- gaseous TeH(OSiMe3), name: hydrido(trimethylsiloxo)tellurium: binary-encounter-Bethe (BEB) theory on Hartree-Fock orbitals with an ωB97M-V threshold (remark: not checked against measurements) total ionization cross section at an incident electron energy of 70 eV 18.1 Å², total ionization cross section at an incident electron energy of 100 eV 17.4 Å², total ionization cross section at an incident electron energy of 200 eV 13.5 Å², total ionization cross section at an incident electron energy of 500 eV 7.76 Å², total ionization cross section at an incident electron energy of 1000 eV 4.67 Å²
- gaseous GeCl(NMe2), name: chloro(dimethylamido)germanium: binary-encounter-Bethe (BEB) theory on Hartree-Fock orbitals with an ωB97M-V threshold (remark: not checked against measurements) total ionization cross section at an incident electron energy of 70 eV 14.3 Å², total ionization cross section at an incident electron energy of 100 eV 13.7 Å², total ionization cross section at an incident electron energy of 200 eV 10.6 Å², total ionization cross section at an incident electron energy of 500 eV 6.10 Å², total ionization cross section at an incident electron energy of 1000 eV 3.67 Å²
- gaseous MoSCl2, name: dichlorosulfidomolybdenum: binary-encounter-Bethe (BEB) theory on Hartree-Fock orbitals with an ωB97M-V threshold (remark: not checked against measurements; Hartree-Fock's electronic state may differ from DFT's) total ionization cross section at an incident electron energy of 70 eV 13.5 Å², total ionization cross section at an incident electron energy of 100 eV 13.0 Å², total ionization cross section at an incident electron energy of 200 eV 10.1 Å², total ionization cross section at an incident electron energy of 500 eV 5.88 Å², total ionization cross section at an incident electron energy of 1000 eV 3.54 Å²
- gaseous Ti(vinyl)4, name: tetravinyltitanium: binary-encounter-Bethe (BEB) theory on Hartree-Fock orbitals with an ωB97M-V threshold (remark: not checked against measurements; Hartree-Fock's electronic state may differ from DFT's) total ionization cross section at an incident electron energy of 70 eV 23.1 Å², total ionization cross section at an incident electron energy of 100 eV 22.4 Å², total ionization cross section at an incident electron energy of 200 eV 17.6 Å², total ionization cross section at an incident electron energy of 500 eV 10.3 Å², total ionization cross section at an incident electron energy of 1000 eV 6.25 Å²
- gaseous ReOCl, name: chlorooxorhenium: binary-encounter-Bethe (BEB) theory on Hartree-Fock orbitals with an ωB97M-V threshold (remark: not checked against measurements; Hartree-Fock's electronic state may differ from DFT's) total ionization cross section at an incident electron energy of 70 eV 8.88 Å², total ionization cross section at an incident electron energy of 100 eV 8.75 Å², total ionization cross section at an incident electron energy of 200 eV 7.12 Å², total ionization cross section at an incident electron energy of 500 eV 4.27 Å², total ionization cross section at an incident electron energy of 1000 eV 2.62 Å²
- gaseous Al(tBu)3, name: tris(tert-butyl)aluminium: binary-encounter-Bethe (BEB) theory on Hartree-Fock orbitals with an ωB97M-V threshold (remark: not checked against measurements) total ionization cross section at an incident electron energy of 70 eV 35.6 Å², total ionization cross section at an incident electron energy of 100 eV 34.4 Å², total ionization cross section at an incident electron energy of 200 eV 27.0 Å², total ionization cross section at an incident electron energy of 500 eV 15.6 Å², total ionization cross section at an incident electron energy of 1000 eV 9.43 Å²
- gaseous Ni(CO)3(PF3), name: tricarbonyl(trifluorophosphine)nickel: binary-encounter-Bethe (BEB) theory on Hartree-Fock orbitals with an ωB97M-V threshold (remark: not checked against measurements; its ionization threshold is unsure; Hartree-Fock's electronic state may differ from DFT's) total ionization cross section at an incident electron energy of 70 eV 14.1 Å², total ionization cross section at an incident electron energy of 100 eV 15.2 Å², total ionization cross section at an incident electron energy of 200 eV 14.1 Å², total ionization cross section at an incident electron energy of 500 eV 9.54 Å², total ionization cross section at an incident electron energy of 1000 eV 6.14 Å²
- gaseous ZrHF2, name: difluorohydridozirconium: binary-encounter-Bethe (BEB) theory on Hartree-Fock orbitals with an ωB97M-V threshold (remark: not checked against measurements; Hartree-Fock's electronic state may differ from DFT's) total ionization cross section at an incident electron energy of 70 eV 6.26 Å², total ionization cross section at an incident electron energy of 100 eV 6.39 Å², total ionization cross section at an incident electron energy of 200 eV 5.50 Å², total ionization cross section at an incident electron energy of 500 eV 3.48 Å², total ionization cross section at an incident electron energy of 1000 eV 2.18 Å²
- gaseous Si(vinyl)2, name: divinylsilicon: binary-encounter-Bethe (BEB) theory on Hartree-Fock orbitals with an ωB97M-V threshold (remark: not checked against measurements) total ionization cross section at an incident electron energy of 70 eV 13.5 Å², total ionization cross section at an incident electron energy of 100 eV 12.8 Å², total ionization cross section at an incident electron energy of 200 eV 9.75 Å², total ionization cross section at an incident electron energy of 500 eV 5.56 Å², total ionization cross section at an incident electron energy of 1000 eV 3.33 Å²
- gaseous YO(OH), name: hydroxooxoyttrium: binary-encounter-Bethe (BEB) theory on Hartree-Fock orbitals with an ωB97M-V threshold (remark: not checked against measurements; Hartree-Fock's electronic state may differ from DFT's) total ionization cross section at an incident electron energy of 70 eV 9.01 Å², total ionization cross section at an incident electron energy of 100 eV 8.91 Å², total ionization cross section at an incident electron energy of 200 eV 7.32 Å², total ionization cross section at an incident electron energy of 500 eV 4.42 Å², total ionization cross section at an incident electron energy of 1000 eV 2.71 Å²
- gaseous CHBrI, name: bromoiodomethyl radical: binary-encounter-Bethe (BEB) theory on Hartree-Fock orbitals with an ωB97M-V threshold (remark: not checked against measurements) total ionization cross section at an incident electron energy of 70 eV 11.2 Å², total ionization cross section at an incident electron energy of 100 eV 10.4 Å², total ionization cross section at an incident electron energy of 200 eV 7.75 Å², total ionization cross section at an incident electron energy of 500 eV 4.32 Å², total ionization cross section at an incident electron energy of 1000 eV 2.57 Å²
- gaseous WOI, name: iodooxotungsten: binary-encounter-Bethe (BEB) theory on Hartree-Fock orbitals with an ωB97M-V threshold (remark: not checked against measurements; Hartree-Fock's electronic state may differ from DFT's) total ionization cross section at an incident electron energy of 70 eV 10.7 Å², total ionization cross section at an incident electron energy of 100 eV 10.2 Å², total ionization cross section at an incident electron energy of 200 eV 7.94 Å², total ionization cross section at an incident electron energy of 500 eV 4.62 Å², total ionization cross section at an incident electron energy of 1000 eV 2.79 Å²